Cu3AsS4 (Pmn21), neutral Cu vacancy | r²SCAN | vacancy-induced Δμ<sub>tot</sub>: 0.00 Bohr magnetons
rhombohedral Ac<sub>6</sub>O<sub>12</sub>Os (R-3) | r²SCAN | shear elastic modulus: 45 GPa | Young's modulus (Y): 120 GPa
tetragonal GeIn<sub>2</sub>N<sub>4</sub>Zn (I-42m), point defect Ca<sub>In</sub> | the study of a defect (r²SCAN, against HSE06's band edges, with one trapped carrier's self-interaction removed) | formation energy of the defect with the Fermi level at mid-gap, under growth conditions that favour it: 2.68 eV
monoclinic C<sub>3</sub>Hf<sub>4</sub>(0 0 1) surface (C2/m) | r²SCAN (remark: on (001), with the saddle 1.03 eV below the gas) | E<sub>a</sub>(H<sub>2</sub>O(g) dissociative adsorption, r2SCAN): 0.00 eV
Ga₃RuHo (Pm3̄m), (1 1 1)-oriented surface | r²SCAN+rVV10 | surface energy: 1.80 J/m2
monoclinic Cu<sub>2</sub>PSe<sub>3</sub> (C2/m) | r²SCAN | E<sub>f</sub>: -0.14 eV per atom
monoclinic Ni<sub>8</sub>PSi<sub>2</sub>(1 1 -2) surface (C2/m), spin-restricted | r²SCAN | work function φ: 4.89 eV
AgSc5S8 (F-43m), neutral Sc vacancy | r²SCAN | vacancy-induced Δμ<sub>tot</sub>: 0.00 Bohr magnetons
Ac4GeTe3 (Cmmm) | r²SCAN+rVV10 | E<sub>f</sub>: -1.65 eV per atom
monoclinic BBaNaO<sub>3</sub> (C2/m) | r²SCAN | compression modulus: 73 GPa
tetragonal ordered Hg<sub>0.2</sub>Cd<sub>0.8</sub>Te (I-4), neutral point defect V<sub>Cd</sub>, Cd-rich chemical potentials | r²SCAN+rVV10 | ΔE<sub>f</sub>: 2.59 eV
orthorhombic HfO<sub>3</sub>Sn (Pbam) | r²SCAN | compression modulus: 105 GPa